DFT results

Crystal & Symmetry & Theory & Enthalpy of mixing ΔH_mix from the Cm end members InGa3O6 and InAl3O6 [meV/atom] \\
\hline
monoclinic Al2 Ga1 In1 O6 & No. 8 & GGA-PBE & -2.042 \\